Computed values

Calculations on the reaction MeCpH* → (MeCp)* + H* on Sc/Si-terminated ScSi(010) (axes c < a < b) (MeCpH: 1-methylcyclopentadiene) with r²SCAN+rVV10//rev-vdW-DF2 (remark: the same calculation in rev-vdW-DF2 missed its lab check) yield an intrinsic activation energy of the surface step, from the adsorbed reactant of 0.25 eV and an ETS − E(gas-phase reactant) of -1.32 eV.
With harmonic transition-state theory on r²SCAN+rVV10//rev-vdW-DF2, we obtain for the carbon-depositing step CCHCHCHCC* → CCHCHCHC* + C* on the (211) face of rhodium (remark: the same calculation in rev-vdW-DF2 missed its lab check on barriers; the slab's lower magnetic state isn't used) a log10(kf/s⁻¹) at 200 °C of 0.1, a log10(kf/s⁻¹) at 300 °C of 2.5, a log10(kf/s⁻¹) at 400 °C of 4.1 and a log10 of the backward rate constant in site⁻¹ s⁻¹ at 300 °C and unit coverages of -4.6.
With HSE06//r²SCAN+rVV10, we obtain for GaN(10-10) (initially clean) + 1.0 HF(ads) per nm² (0.99 nm² cell) a vacuum level offset between the modified and unmodified surfaces (modified minus unmodified), referenced to the bulk-like region of the slab of 0.49 eV.
With ωB97M-V//ωB97X-D3(BJ), we obtain for the gas-phase dissociation AlF3(PMe3)⁺ (in loosely held pieces) → AlF2(PMe3) + F⁺ (remark: not checked against measurements) a ΔE_diss(0 K) of 15.54 eV.
Calculations on gaseous YMe (name: methylyttrium) with ωB97M-V without VV10//ωB97X-D3(BJ) yield a permanent dipole moment (PDM) of 1.16 D.
With transition-state theory on ωB97M-V//r²SCAN+rVV10, we obtain for H2 adsorbed on amorphous SiO2 substrate (OH density 4.1/nm²) after the Mo(NtBu)2(NMe2)2 precursor chemisorbs on O-H* and loses one amido ligand as dimethylamine to leave O-Mo(NtBu)2(NMe2)* (1.45 nm² cell, gas at 10 Pa) (remark: not checked against measurements; one patch of a glass that a learned potential made; the slab has a lower form) a log10 of the fractional coverage of physisorbed or chemisorbed intact molecules in equilibrium with the gas at 250 °C, not counting reactions of -7.4.
With r²SCAN+rVV10, we obtain for F-substituted hydroxylated hexagonal La2O3(0001) (rearranged OH termination, 10.0 OH replaced per nm²) (1.20 nm² cell) (remark: a rebuilt layer, which a real surface needn't reach) an average Bader charge, before surface modification, on surface La atoms that receive 3 added F of 2.15 e, a Q_Bader (mean, after modification) of surface La bonded to 3 added F of 2.19 e, an average initial length of the La–O back bonds left unbroken by the modification, for surface La atoms that bond to 3 added F of 2.455 angstrom and a ⟨d(La–O)⟩ of the intact back bonds after modification for surface La bonded to 3 of the added F atoms of 2.440 angstrom.
Calculations on the aqueous oxidation of the Si-Si bond of SiH-Si across the dimer of a nine-atom cage cut from Si(100) and capped with H (a cluster model of silicon) by peracetic acid (3 further explicit waters, etchant at 1 mol/L, one-step oxidation) with r²SCAN-D4/SMD//B3LYP-D4 (remark: this method missed its lab check) yield a Gibbs free energy barrier at 25 °C (largest rise from the reactants or any preceding minimum) of 72.2 kJ mol⁻¹ and a common logarithm of the transition-state theory (TST) rate per bond per second in 1 molar etchant at 25 °C of 0.1.
Calculations on the phosphorus–yttrium neutral-atom pair in isolation (lowest electronic state found, spin-unrestricted) with scalar-relativistic r²SCAN yield a number of spin-up minus spin-down electrons with the atoms 1.1 Å apart of 2, a number of spin-up minus spin-down electrons with the atoms 1.2 Å apart of 2, a number of spin-up minus spin-down electrons with the atoms 1.3 Å apart of 2, a number of spin-up minus spin-down electrons with the atoms 1.4 Å apart of 2, a number of spin-up minus spin-down electrons with the atoms 1.5 Å apart of 2 and a number of spin-up minus spin-down electrons with the atoms 1.6 Å apart of 2.
With RPBE on rescaled PBEsol geometries, we obtain for a (112)-oriented NiSi2 surface (fluorite structure, unreconstructed, terrace ending in a whole Si-Ni-Si layer, vicinal to (111), second lowest-energy edge termination in PBEsol at midway chemical potentials, whose least coordinated atom is Si with 5 neighbours, with 1 more Si atom per period than the crystal and its terraces would have) (remark: not checked against measurements) a work function Φ of 4.60 eV.
Calculations on the etch step PF3(g) → F (on 1 Hf) + PF2 (on 2 Hf and 1 O) (PF3 breaking its P-F bond) on clean m-HfO2(-111) (1.31 nm² cell) with rev-vdW-DF2//r²SCAN+rVV10 (remark: not checked against measurements; the path starts from an adduct; the saddle covers only a later part of the step) yield a reaction barrier with respect to the adsorbed reactant of 0.03 eV, an energy of the transition state relative to the isolated reactants of -1.09 eV and a maximum energy climb along the reaction path, from any state to a later one of 0.03 eV.
Calculations on a N-for-O substitution adjacent to a Si-for-Ga substitution (NO–SiGa) in β-Ga2O3 in #12 (charge 0, on the O site with 4 Ga at 1.87 to 2.07 Å and the Ga site with 4 O at 1.84 to 1.87 Å, atom: O with 1 Si at 1.67 Å and 2 Ga at 2.04 Å, 1.7 Å from the defect) with PBEsol ΔSCF on r²SCAN geometries (remark: such values missed their lab check) yield a ΔEB(O 1s) relative to the same site in the perfect lattice of 0.51 eV and an O 1s BE shift referenced to the mean over O sites in the pristine host of 0.29 eV.
With ωB97M-V/SMD//B3LYP-D4, we obtain for Si-O bond breaking by NH2O⁻(aq) in SiO2 modeled as a Si(OH)2F-OSi(OH)3 cluster (3 further explicit waters, etchant at 1 mol/L, associative path) (remark: this method missed its lab check) a gas-phase electronic contribution to the activation free energy at 25 °C of 77.1 kJ mol⁻¹, a continuum solvation term of the activation Gibbs energy ΔG‡ at 25 °C of -13.3 kJ mol⁻¹, a zero-point component ΔE_ZPE of the Gibbs activation energy at 25 °C of -5.8 kJ mol⁻¹, a ΔH_therm contribution to ΔG‡(25 °C) of 1.4 kJ mol⁻¹ and an entropic contribution (−TΔS‡) to the Gibbs free energy of activation at 25 °C of -4.1 kJ mol⁻¹.
With scalar-relativistic PBE0, we obtain for an isolated pair of neutral H and Zr atoms (lowest electronic state found, relative to the separate atoms) (remark: not checked against measurements) an interatomic potential at 0.05 Å of 7663.0 eV, an interatomic potential at 0.07 Å of 4799.9 eV, an interatomic potential at 0.1 Å of 2815.5 eV, an interatomic potential at 0.125 Å of 1958.3 eV, an interatomic potential at 0.15 Å of 1422.7 eV and an interatomic potential at 0.2 Å of 824.9 eV.
Calculations on an isolated pair of neutral Bi atoms (lowest electronic state found, relative to the separate atoms) with scalar-relativistic ωB97M-V (remark: not checked against measurements; lacks spin-orbit coupling, which matters here) yield an interatomic potential at 1.2 Å of 194.1 eV, an interatomic potential at 1.3 Å of 126.8 eV, an interatomic potential at 1.4 Å of 83.54 eV, an interatomic potential at 1.5 Å of 55.17 eV, an interatomic potential at 1.6 Å of 36.28 eV and an interatomic potential at 1.8 Å of 14.79 eV.
With harmonic transition-state theory on RPBE//rev-vdW-DF2, we obtain for the decomposition of surface-bound SiF2(CH3)2 to surface-bound SiF(CH3)2 and fluorine adatom on W(110) (remark: DFT didn't follow the whole path) a log10 of the backward rate constant in site⁻¹ s⁻¹ at 300 °C and unit coverages of 7.1 and a log₁₀ of the surface reaction probability per collision from the gas phase at 300 °C of -11.4.